First-principles data

[r²SCAN] indium zinc oxide (amorphous, 2 In per 1 Zn), Zn atom (neighbours O at 1.95, 1.96, 2.01 and 2.07 Å; nearest metal Zn at 2.89 Å), defect-free, quenched sample 4 (remark: not checked against measurements; a learned potential made the glass): initial-state Zn 1s binding-energy shift (relative to its element's mean in the defect-free film) = 0.00 eV
[ωB97X-D3(BJ)] TS for the homogeneous vapor-phase exchange of ligands that converts B(CH2CH3)(CH3)2 and Zn(C2H5)2 into B(CH2CH3)2(CH3) and Zn(C2H5)(CH3), singlet path, step 1 of 2: magnitude of the imaginary frequency = 210 cm-1, total Hirshfeld charge on the first reactant's atoms = -0.16 e
[GGA-PBEsol] Er-substituted CaTiO3 perovskite (2 Er replacing Ti, 1 O vacancy, 8-f.u. cell), lowest arrangement found, stress-free, space group P1, pseudocubic axes a ≤ b ≤ c (remark: not checked against measurements; includes local shifts around the defects): mean polar displacement of Ti along a = 0.020 Å, mean polar displacement of Ti along b = 0.087 Å, mean polar displacement of Ti along c = 0.092 Å
[HSE06 on r²SCAN+rVV10 geometries] wurtzite AlN with oxygen substituted on 6.25% of anion sites and a compensating cation-vacancy concentration of 2.08% of cation sites, (0001) film at +3% biaxial strain, Al47N45O3 cell, uniform polarization reversal through the layered hexagonal structure: theoretical band gap (at the transition state) = 4.9 eV
[r²SCAN+rVV10] a-SiO2 with 4.1 F atoms/nm², etch step (*O)SiF3 + HF(g) + H2O(g) → *OH + H2O(g) + SiF4(g) (HF breaking the last Si-O back bond, with H2O as the proton's relay; once the site has reacted with 1 HF), at the Si that starts bonded to F at 1.56, F at 1.57, F at 1.57 and O at 1.61 Å, whose 1.61 Å bond breaks, 1.45 nm² cell (remark: one patch of a glass that a learned potential made; one site of one small amorphous model; the saddle may be that of another motion; the surface is metastable, as it has a lower form): change in the cell's outward dipole (at the transition state, from the surface before the step) = 0.15 e Å
[DD-r²SCAN] cubic GaAs, pair made of the Ga vacancy and Sn substituting for Ga, net spin 1 μB at charge -1 and 0 μB at charge -2 (remark: from an extrapolated curve; such values missed their lab check): relaxation energy (charge -1, from the geometry of charge -2) = 0.13 eV, Huang Rhys factor (charge -1, from the geometry of charge -2) = 11
[r²SCAN] amorphous In-Zn oxide (In:Zn = 1:5), O atom (bonded to 2 In and 2 Zn; 3.83 Å from the defect) at interstitial H (charge +1; as a hydroxyl; nearest metals Zn at 2.2 Å, Zn at 2.4 Å, Zn at 2.4 Å, Zn at 2.7 Å and In at 2.7 Å) (remark: such values missed their lab check; a learned potential made the glass; includes a lasting rearrangement of the glass): quadrupole coupling C_Q of ¹⁷O = -2.94 MHz, field-gradient asymmetry η = 0.32
[harmonic transition-state theory on RPBE//rev-vdW-DF2] the reaction Al(iPr-amd)Cl2* → Al(iPr-amd)Cl* + Cl* on Al/Cu-terminated η2-CuAl(001) (axes b < c < a), iPr-amd: N,N'-diisopropylacetamidinate: log10 of the backward rate constant in s⁻¹ (300 °C, per site at unit coverages) = 11.5, log10 of the reaction probability per collision from the gas (300 °C) = -9.7
[r²SCAN] gallium zinc oxide (amorphous, 5 Ga per 1 Zn), Ga atom (bonded to 5 O; 3.69 Å from the defect) at an O vacancy holding one H (charge +1; as H on metal; the missing O was bonded to 3 Ga; nearest metals Ga at 1.9 Å, Ga at 2.0 Å, Ga at 2.3 Å, Ga at 3.4 Å and Ga at 3.4 Å) (remark: not checked against measurements; a learned potential made the glass; without the cell's charged background, about 0.2 eV higher per unit of positive charge; with the core hole its sign may differ): initial-state Ga 1s binding-energy shift (relative to its element's mean in the defect-free film) = -0.08 eV, initial-state Ga 1s binding-energy shift (relative to the same atom without the defect) = -0.08 eV
[DD-r²SCAN] rutile TiO2 (P42/mnm, No. 136), Rh substituting for Ti, net spin 2 μB at charge +1 and 1 μB at charge 0, in a metastable form at charge +1 and 0 (remark: depends on the cell's size; the host also self-traps holes; such values missed their lab check): vertical emission energy if radiative (hole capture at charge 0) = 0.25 eV, vertical photoionization energy (hole release from charge +1) = 1.61 eV
[RPBE//r²SCAN+rVV10] a-Si3N4 (NH2 areal density = 4.3 nm⁻², NH areal density = 4.3 nm⁻²), etch step (*N)2(*NH)Si(OH) + H2O(g) → (*N)2Si(OH)2···*NH2 (H2O adding across the Si-N back bond (to *NH), with a neighbouring group of the surface as the proton's relay), at the Si that starts bonded to O at 1.64, N at 1.71, N at 1.79 and N at 1.86 Å, 1.16 nm² cell (remark: not checked against measurements; one patch of a glass that a learned potential made; one site of one small amorphous model; the surface is metastable, as it has a lower form): adsorption energy before reaction (negative if bound) = -0.29 eV
[LDA on r²SCAN+rVV10 geometries] zero-bias MIM junction of FE Hf0.5Zr0.5O2(001) (Pca2_1) with Mo(110) on both sides, 8 cation planes thick, ordered alloy, bcc Mo strained to fit the film, abrupt single-domain model, polarization counted from cubic fluorite, with Ta in place of the metal of the electrode's first plane at its top interface, polarized toward the top interface (remark: not checked against measurements): out-of-plane electric field in the film (negative if it opposes the polarization) = -1.7 MV/cm
[r²SCAN+rVV10] Si(110):H (1 H per top Si), etch step H2O2(g) → H2O (near the surface, with no covalent bond to it) + O (on the site's own Si and its neighbour Si), with the surface's Si-Si (the named bond) parted (the first reaction of H2O2 near the Si-Si chain bond of (*Si)(*SiH)2SiF), 1.25 nm² cell (remark: this method missed its lab check on barriers; another bond may react more easily): activation barrier (from the adsorbed state) = 0.59 eV, transition-state energy (relative to the separated reactants) = 0.28 eV, reverse barrier = 5.41 eV, overall barrier (largest rise from any state to a later one) = 0.59 eV
[r²SCAN+rVV10//rev-vdW-DF2] MoO2F2(ads) → MoO2F(ads) + F(ads) on Mo(110) at a Si precoverage of 10.7 nm⁻², 1.12 nm² cell (remark: the same calculation in rev-vdW-DF2 missed its lab check on clean surfaces' barriers; the surface itself rearranges; an adsorbed state may be short-lived; no saddle, as the path falls straight to the products): energy of the proposed path's top above the adsorbed reactant = 0.26 eV
[LAK with a full core hole on r²SCAN geometries] indium gallium oxide (amorphous, 1 In per 2 Ga), O atom (neighbours Ga at 1.85 Å (which has 5 O), Ga at 1.94 Å (5 O), In at 2.14 Å (6 O)), defect-free, quenched sample 3, 1 eV broadening, energy scale calibrated to ZnO's measured peak (remark: not checked against measurements; a learned potential made the glass): peak cross-section of the O K-edge absorption (1st of 3 peaks) = 1.08 Mb, peak cross-section of the O K-edge absorption (2nd of 3 peaks) = 0.72 Mb, peak cross-section of the O K-edge absorption (3rd of 3 peaks) = 0.53 Mb
[r²SCAN+rVV10 on rev-vdW-DF2 geometries] bare TiC(100) surface, ordered monolayer of the phosphonic acid C8H19O3P (R-PO(OH)2 → RPO3H* + ½ H2, R = octyl), 3.57 molecules per nm², 1 per cell (remark: not checked against measurements): reaction energy per molecule (from the uncoated surface and the gas, negative if favourable) = -2.52 eV, work function of the uncoated surface = 4.56 eV
[HISS] N on O's site with added H near the interface of amorphous HfO2 on amorphous In2O3, 0.6 Å into the amorphous In2O3 from interface 1 (remark: one site in one model; a metastable level in HSE06; the glass itself may hold the carrier; the passivant doesn't stay bonded at the defect; includes a wider rearrangement of the stack; its depth differs with its charge; the same calculation in HSE06 missed its lab check): transition level above valence band of amorphous In2O3 (+2/+1) = 2.45 eV
[ωB97M-V/C-PCM//B3LYP-D4] Si(OH)2(CH3)(OSiH3) + NH2OH reaction yielding CH4 + Si(OH)2(ONH2)(OSiH3) in water, undissociated molecules at 1 mol/L in pure water, no explicit solvent (remark: checked against only a few measurements): Gibbs energy of reaction at 25 °C = -91.0 kJ/mol
[r²SCAN+rVV10//rev-vdW-DF2] reaction Co(CH3CH(CH3)NC(CH2)NCH(CH3)CH3)(iPr-amd)* → Co(iPr-amd)* + CH3CH(CH3)NC(CH2)NCH(CH3)CH3* on Co/Si-terminated CoSi2(110), iPr-amd: N,N'-diisopropylacetamidinate (remark: the same calculation in rev-vdW-DF2 missed its lab check; no saddle was found on the path; the top lies below the separated reactants or products): energy of the proposed path's top above the adsorbed reactant = -0.18 eV
[harmonic transition-state theory on r²SCAN+rVV10//rev-vdW-DF2] the reaction C2H6* → 2 CH3* on Al/Ru-terminated RuAl(110) (remark: the same calculation in rev-vdW-DF2 missed its lab check on barriers; only an estimate, as no saddle converged; the slab's lower magnetic state isn't used): log10 of the forward rate constant in s⁻¹ (200 °C) = -9.9, log10 of the forward rate constant in s⁻¹ (300 °C) = -6.1, log10 of the forward rate constant in s⁻¹ (400 °C) = -3.4, log10 of the backward rate constant in s⁻¹ (300 °C, per site at unit coverages) = -6.3, log10 of the reaction probability per collision from the gas (300 °C) = -17.0
[TASK] an O vacancy with added Cl near the interface of orthorhombic HfO2(100) on amorphous SiO2, 0.7 Å into the orthorhombic HfO2 from interface 1 (remark: one site in one model; the same calculation in HSE06 missed its lab check): transition level above valence band of orthorhombic HfO2 (+1/-1) = 5.11 eV
[PBEsol at r²SCAN's lattice] 4H-SiC, pair made of a C self-interstitial and vanadium substituting for Si, 4H polytype, charge +2, Cs symmetry, local vibrational mode: the 2nd highest of 3 found about its light atoms, mostly of atoms other than the defect's C, in a phonon gap (remark: its lab check passed, but had no case like this; further local modes may be missing): harmonic wavenumber = 707 cm-1
[HSE06] α-Al2O3, pair made of Hf substituting for Al and Ca substituting for Al, charge +2, spin 1, about C1 symmetry, nucleus: O with 4 Al at 1.87 to 2.20 Å and 1 O at 2.14 Å, with the most spin: isotropic ¹⁷O hyperfine coupling a = -28.3 MHz, axial ¹⁷O hyperfine coupling b (A∥ = a + 2b) = -43.0 MHz, quadrupole coupling eQVzz/h of ¹⁷O = -8.99 MHz, field-gradient asymmetry η = 0.36, net spin on the atom (in its Voronoi cell) = 0.524 electrons, net s spin on the atom (in its PAW sphere) = 0.011 electrons
[HSE06] 2H-AlN, pair made of S substituting for N and C substituting for N, in its lowest form at each charge (remark: its two charges lie on unlike sites or axes; not checked against measurements): transition level above the valence band top at a hydrostatic volume change of -1.5% (+1/0) = 1.353 eV, transition level above the valence band top at a hydrostatic volume change of +1.5% (+1/0) = 1.335 eV, transition level above the valence band top at -2% biaxial strain in the (001) plane (+1/0) = 1.469 eV, transition level above the valence band top at +2% biaxial strain in the (001) plane (+1/0) = 1.211 eV, transition level above the valence band top at -1% strain under uniaxial stress along [100] in the most favourable orientation (+1/0) = 1.376 eV, transition level above the valence band top at +1% strain under uniaxial stress along [100] in the most favourable orientation (+1/0) = 1.326 eV